Our DFT code (r2SCAN) run on GaAs:Zn (N_Zn = 10^20 cm⁻³, T_growth = 900 °C, anion share = 0.6) finished: log10 of the holes per cm³ = 20.00, log10 of the solubility per cm³ = 20.71, supersaturation = -0.431 eV
VASP (PBEsol with hybrid band edges) run on magnesium-doped GaAs with a dopant concentration of 10^19 cm⁻³, annealed at 450 °C after growth at 600 °C, an anion share of 0.5 and a hydrogen partial pressure of 10^−1 bar finished: log10 of the holes per cm³ = 18.60, log10 of the compensating charge per cm³ = 18.34, supersaturation = 0.277 eV
Our DFT code (r2SCAN) run on SnO:Na (N_Na = 10^18.8 cm⁻³, T_growth = 700 °C, anion share = 1) finished: log10 of the holes per cm³ = 19.38, acceptor level = 0.0606 eV, log10 of the compensating charge per cm³ = 12.96, log10 of the solubility per cm³ = 20.13, supersaturation = -0.378 eV
VASP (PBEsol) run on 4H-SiC sample with 10^19.5 aluminum impurity atoms per cubic centimeter, grown at an anion share of 0.7 and a temperature of 1600 °C finished: log10 of the holes per cm³ = 18.75, acceptor level = 0.160 eV, log10 of the compensating charge per cm³ = 14.44, log10 of the solubility per cm³ = 20.09, supersaturation = -0.421 eV
HSE (33% exact exchange) defect energies in mass action run on MgTe, doped with 10^17.62 cm⁻³ Li, grown at 1000 °C with anion share 0.95 finished: log10 of the holes per cm³ = 15.29
Our DFT code (r2SCAN) run on 4H polytype of SiC containing 10^18.4 Al atoms/cm³ and 10^17.2 Sn atoms/cm³ as dopants after growth at 1650 °C in a 10^−1 bar hydrogen ambient with anion share 1 (remark: hydrogen from H2 or its compound with the anion, whichever gives it the lower chemical potential) finished: log10 of the holes per cm³ = 17.75, log10 of the compensating charge per cm³ = 12.14, supersaturation = 0.372 eV
VASP (PBEsol with hybrid band edges) run on SnSe:Na (N_Na = 10^19.05 cm⁻³, T_growth = 500 °C, anion share = 1) finished: log10 of the holes per cm³ = 19.25, acceptor level = 0.00163 eV, log10 of the compensating charge per cm³ = 14.17, supersaturation = -0.308 eV
Our DFT code (r2SCAN) run on tantalum-doped MoTe₂ with a dopant concentration of 10^16.1 cm⁻³, annealed at 600 °C after growth at 600 °C, an anion share of 1 and a hydrogen partial pressure of 10^−4 bar finished: log10 of the holes per cm³ = 16.10, log10 of the solubility per cm³ = 20.12, supersaturation = -0.900 eV
VASP (PBEsol) run on tantalum-doped MoS₂ containing 10 mol% WS₂, with a dopant concentration of 10^20.7 cm⁻³, after growth in 10^−2 bar of hydrogen at 800 °C and anion share 1 followed by annealing at 500 °C (remark: hydrogen from H2 or its compound with the anion, whichever gives it the lower chemical potential) finished: log10 of the holes per cm³ = 20.70, acceptor level = 0.0992 eV, log10 of the solubility per cm³ = 20.48, supersaturation = 0.136 eV
VASP (PBEsol) run on ZnTe, doped with 10^18.3 cm⁻³ As, grown at 700 °C with anion share 0 finished: log10 of the holes per cm³ = 18.15, log10 of the compensating charge per cm³ = 12.8, supersaturation = -0.779 eV
VASP (PBEsol) run on beryllium-doped GaAs with a dopant concentration of 10^19.88 cm⁻³, annealed at 550 °C after growth at 1000 °C, an anion share of 0.6 and a hydrogen partial pressure of 10^−1 bar finished: log10 of the holes per cm³ = 19.88, log10 of the compensating charge per cm³ = 15.82, log10 of the solubility per cm³ = 20.94, supersaturation = -0.683 eV
VASP (PBEsol with hybrid band edges) run on boron-doped silicon with a dopant concentration of 10^20.31 cm⁻³, grown at 500 °C under a hydrogen partial pressure of 10^0 bar and subsequently annealed at 500 °C finished: log10 of the holes per cm³ = 20.29, log10 of the compensating charge per cm³ = 12.24, supersaturation = 0.776 eV
Our DFT code (r2SCAN) run on B-doped diamond (C) grown at 830 °C with a dopant concentration of 10^17.4 cm⁻³ finished: log10 of the holes per cm³ = 16.35, log10 of the solubility per cm³ = 18.43, supersaturation = -0.423 eV
VASP (PBEsol with hybrid band edges) run on silicon (dopant: aluminum, concentration: 10^20.2 atoms/cm³, growth temperature: 650 °C) finished: log10 of the holes per cm³ = 19.71, supersaturation = 0.655 eV
VASP (PBEsol with hybrid band edges) run on BAs, doped with 10^18.6 cm⁻³ Be, grown at 900 °C with anion share 0.4 finished: log10 of the holes per cm³ = 18.54, supersaturation = -0.295 eV
VASP (PBEsol with hybrid band edges) run on SnS:Na (N_Na = 10^18.6 cm⁻³, T_growth = 290 °C, anion share = 1) finished: log10 of the holes per cm³ = 18.63, supersaturation = -0.254 eV
VASP (PBEsol with hybrid band edges) run on GaP:Zn (N_Zn = 10^16.9 cm⁻³, T_growth = 800 °C, anion share = 0.5) finished: log10 of the holes per cm³ = 16.88, log10 of the compensating charge per cm³ = 13.08, supersaturation = -0.972 eV
VASP (PBEsol with hybrid band edges) run on gallium-doped germanium with a dopant concentration of 10^20.3 cm⁻³, grown at 700 °C under a hydrogen partial pressure of 10^−2 bar and subsequently annealed at 675 °C finished: log10 of the holes per cm³ = 20.30, log10 of the solubility per cm³ = 20.49
VASP (PBEsol with hybrid band edges) run on SiGe alloy (Ge fraction: 47%, dopant: Ga, doping level: 10^19.5/cm³, growth temperature: 900 °C) finished: log10 of the holes per cm³ = 19.50, acceptor level = 0.0267 eV, supersaturation = -0.342 eV
VASP (PBEsol with hybrid band edges) run on MoSe2, doped with 10^20.3 cm⁻³ Nb, grown at 950 °C with anion share 0.7 finished: log10 of the holes per cm³ = 19.53, acceptor level = 0.147 eV, supersaturation = -0.289 eV
VASP (PBEsol with hybrid band edges) run on MoS₂:Nb (N_Nb = 10^19 cm⁻³, T_growth = 475 °C, anion share = 0.1) finished: log10 of the holes per cm³ = 17.83, acceptor level = 0.177 eV, supersaturation = 0.0414 eV
VASP (PBEsol with hybrid band edges) run on arsenic-doped ZnTe with a dopant concentration of 10^19.7 cm⁻³, annealed at 700 °C after growth at 1000 °C, an anion share of 0.25 and a hydrogen partial pressure of 10^0 bar finished: log10 of the holes per cm³ = 19.65, log10 of the compensating charge per cm³ = 18.73, supersaturation = 0.0771 eV
VASP (PBEsol with hybrid band edges) run on CuI, doped with 10^16.5 cm⁻³ S, grown at 250 °C with anion share 0.75 finished: log10 of the holes per cm³ = 18.82, log10 of the compensating charge per cm³ = 17.15, log10 of the solubility per cm³ = 17.25, supersaturation = -0.0391 eV
Our DFT code (r2SCAN) run on CuInSe₂ containing 10^18 P atoms/cm³, grown at 600 °C, anion richness 0.9 (0 = anion-poor, 1 = anion-rich) and copper share 0.8 finished: log10 of the holes per cm³ = 20.98, acceptor level = 0.0386 eV, supersaturation = 0.393 eV
Our DFT code (r2SCAN) run on CdTe, doped with 10^18.3 cm⁻³ Li and 10^17 cm⁻³ Cl, grown at 625 °C with anion share 0.8 finished: log10 of the holes per cm³ = 18.12, acceptor level = 0.0498 eV, supersaturation = 0.0620 eV
VASP (PBEsol with hybrid band edges) run on ZnTe with 6% MgTe, doped with 10^18.7 cm⁻³ Li, grown at 925 °C with anion share 1 and 10^−2.5 bar of hydrogen, annealed at 900 °C finished: log10 of the holes per cm³ = 18.17
VASP (PBEsol) run on GaSb:Be (N_Be = 10^18.85 cm⁻³, T_growth = 700 °C, anion share = 0.54) finished: log10 of the holes per cm³ = 19.55, acceptor level = 0.0100 eV, supersaturation = -0.554 eV
HSE06 defect energies in mass action run on GaSe, doped with 10^17.45 cm⁻³ Cd, grown at 750 °C with anion share 1 finished: log10 of the holes per cm³ = 16.06, log10 of the compensating charge per cm³ = 14.64
Our DFT code (r2SCAN) run on AlAs with 40% GaAs, doped with 10^19.45 cm⁻³ Be, grown at 900 °C with anion share 0.66 and 10^−1 bar of hydrogen, annealed at 450 °C finished: log10 of the holes per cm³ = 19.45, supersaturation = -0.451 eV
Our DFT code (r2SCAN) run on WS₂:Nb (N_Nb = 10^18 cm⁻³, T_growth = 1100 °C, anion share = 0.65) finished: log10 of the holes per cm³ = 17.55, acceptor level = 0.110 eV, log10 of the solubility per cm³ = 20.78, supersaturation = -1.38 eV
Our DFT code (r2SCAN) run on MgTe with 50% ZnTe, doped with 10^18.3 cm⁻³ Li, grown at 1000 °C with anion share 0.75 and 10^0 bar of hydrogen, annealed at 450 °C finished: log10 of the holes per cm³ = 17.93, acceptor level = 0.126 eV, log10 of the solubility per cm³ = 20.87, supersaturation = -0.801 eV
VASP (PBEsol with hybrid band edges) run on ZnTe:P (N_P = 10^19.3 cm⁻³, T_growth = 1000 °C, anion share = 0.4) finished: log10 of the holes per cm³ = 19.29, acceptor level = 0.0447 eV, log10 of the compensating charge per cm³ = 17.5, supersaturation = 0.0347 eV